Simulation summary

PtSnO4 [P2/m]; G0W0 from r2SCAN; theoretical excess of the least direct gap over the band gap by G0W0, before the exciton: 0.00 eV
CdAl4Sb4S [Cm]; G0W0 from r2SCAN; theoretical excess of the least direct gap over the band gap by G0W0, before the exciton: 0.00 eV
Ga(IO3)3 [P63]; G0W0 from r2SCAN; theoretical excess of the least direct gap over the band gap by G0W0, before the exciton: 0.07 eV
CuPt-type InGaP2; G0W0 from r2SCAN; theoretical excess of the least direct gap over the band gap by G0W0, before the exciton: 0.00 eV
Ti2Sn3O10 [P-421m]; G0W0 from r2SCAN; theoretical excess of the least direct gap over the band gap by G0W0, before the exciton: 0.00 eV
Cs4HfO4 [P21/c]; G0W0 from r2SCAN; theoretical excess of the least direct gap over the band gap by G0W0, before the exciton: 0.10 eV
SnB4S7 [Pmn21]; G0W0 from r2SCAN; theoretical excess of the least direct gap over the band gap by G0W0, before the exciton: 0.24 eV
Mg2Cd3Se5 [Cmc21]; G0W0 from r2SCAN; theoretical excess of the least direct gap over the band gap by G0W0, before the exciton: 0.00 eV
Li2ZnSnS4 [Pc]; G0W0 from r2SCAN; theoretical excess of the least direct gap over the band gap by G0W0, before the exciton: 0.00 eV
Te4O9 [R-3]; G0W0 from r2SCAN; theoretical excess of the least direct gap over the band gap by G0W0, before the exciton: 0.16 eV
Tl3GeTe3 [P-1]; G0W0 from r2SCAN; theoretical excess of the least direct gap over the band gap by G0W0, before the exciton: 0.06 eV
Mg2HgZnS4 [I-42m]; G0W0 from r2SCAN; theoretical excess of the least direct gap over the band gap by G0W0, before the exciton: 0.00 eV